CuFeSe2 (I-42d): theory against experiment

Density: expt.: 5.45 g/cm³ (eskebornite, X-ray density) | calculated: r2SCAN 5.46 g/cm³; r2SCAN+rVV10 5.53 g/cm³